Simulation summary

We ran r2SCAN+rVV10 on rev-vdW-DF2 geometries on an ordered monolayer of the carboxylic acid C13H10O2 (R-COOH → RCOO* + H*, R = biphenyl-4-yl, H* on a surface anion) on bare rutile TiO2(110) (3.49 molecules per nm², 2 per cell) (remark: this kind of calculation missed its lab check; sensitive to the slab's thickness; such changes were mostly too negative) and found that its work function shift relative to the uncoated surface, from the vacuum potential step in the absence of band bending is -1.74 eV.

When an ordered monolayer of the carboxylic acid C8H8O2 (R-COOH → RCOO* + ½ H2, R = benzyl) on bare TiN(100) surface (4.48 molecules per square nanometre, with 2 in the computational cell) is calculated with BEEF-vdW on rev-vdW-DF2 geometries (remark: this kind of calculation missed its lab check; such changes were mostly too negative), the change in work function after coating (Δφ) is 0.42 eV.

When an ordered monolayer of the carboxylic acid C3H6O2 (R-COOH → RCOO* + ½ H2, R = ethyl) on unmodified tantalum (110) (5.21 molecules per square nanometre, with 2 in the computational cell) is calculated with r2SCAN+rVV10 on rev-vdW-DF2 geometries (remark: this kind of calculation missed its lab check; such changes were mostly too negative; a carboxylate has bent over, and binds through its carbon too), the change in work function after coating (Δφ) is -1.44 eV.

When an ordered monolayer of the amine C10H6F17N (R-NH2 → RNH2*, R = 1H,1H,2H,2H-perfluorodecyl) on bare α-Al2O3(1-102) (3.08 molecules per nm², 3 per cell) is calculated with optB88-vdW on rev-vdW-DF2 geometries (remark: this kind of calculation missed its lab check; such changes were mostly too negative), the work function shift relative to the uncoated surface, from the vacuum potential step in the absence of band bending is -1.05 eV.

We ran rev-vdW-DF2 on an ordered monolayer of the carboxylic acid C12H25NO2 (R-COOH → RCOO* + ½ H2, R = 11-aminoundecyl) on bare Pt(111) (3.75 molecules per nm², 1 per cell) (remark: this kind of calculation missed its lab check; such changes were mostly too negative) and found that its change in work function after coating (Δφ) is -2.85 eV.

When an ordered monolayer of the phosphonic acid C6H2F5O3P (R-PO(OH)2 → RPO3H* + ½ H2, R = pentafluorophenyl) on bare Ru(0001) (3.97 molecules per nm², 2 per cell) is calculated with optB88-vdW on rev-vdW-DF2 geometries (remark: this kind of calculation missed its lab check; such changes were mostly too negative; noisy by about 0.05 eV), the change in work function after coating (Δφ) is -0.69 eV.

When an ordered monolayer of the thiol C10H5F17S (R-SH → RS* + H*, R = 1H,1H,2H,2H-perfluorodecyl, H* on a surface anion) on bare GaN(10-10) surface (2.03 molecules per square nanometre, with 1 in the computational cell) is calculated with optB88-vdW on rev-vdW-DF2 geometries (remark: this kind of calculation missed its lab check; such changes were mostly too negative), the work function shift relative to the uncoated surface, from the vacuum potential step in the absence of band bending is 0.16 eV.

When an ordered monolayer of the carboxylic acid C13H26O2 (R-COOH → RCOO* + ½ H2, R = dodecyl) on unmodified aluminum (111) (4.84 molecules per square nanometre, with 1 in the computational cell) is calculated with r2SCAN+rVV10 on rev-vdW-DF2 geometries (remark: this kind of calculation missed its lab check; such changes were mostly too negative; a thicker slab binds a little more weakly), the change in work function after coating (Δφ) is -1.92 eV.

When an ordered monolayer of the carboxylic acid C7HF5O2 (R-COOH → RCOO* + H*, R = pentafluorophenyl, H* on a surface anion) on bare AlN(10-10) surface (4.32 molecules per square nanometre, with 2 in the computational cell) is calculated with r2SCAN+rVV10 on rev-vdW-DF2 geometries (remark: this kind of calculation missed its lab check; such changes were mostly too negative), the work function shift relative to the uncoated surface, from the vacuum potential step in the absence of band bending is 0.37 eV.

When an ordered monolayer of the phosphonic acid C6H7O3P (R-PO(OH)2 → RPO3H* + ½ H2, R = phenyl) on bare W(110) (4.04 molecules per nm², 2 per cell) is calculated with r2SCAN+rVV10 on rev-vdW-DF2 geometries (remark: this kind of calculation missed its lab check; such changes were mostly too negative; a ring has leant over, and binds through its carbons; a proton has passed between the heads, so the equation gives their average form), the change in work function after coating (Δφ) is -0.63 eV.

When an ordered monolayer of the alkyne C20H38 (R-C≡CH → RCC* + ½ H2, R = octadecyl) on unmodified cobalt (0001) (4.76 molecules per square nanometre, with 1 in the computational cell) is calculated with optB88-vdW on rev-vdW-DF2 geometries (remark: this kind of calculation missed its lab check; such changes were mostly too negative; noisy by about 0.05 eV), the change in work function after coating (Δφ) is -1.33 eV.

We ran BEEF-vdW on rev-vdW-DF2 geometries on an ordered monolayer of the thiol C11H22S (R-SH → RS* + ½ H2, R = undec-10-enyl) on unmodified iridium (111) (4.49 molecules per square nanometre, with 2 in the computational cell) (remark: this kind of calculation missed its lab check; such changes were mostly too negative) and found that its change in work function after coating (Δφ) is -1.63 eV.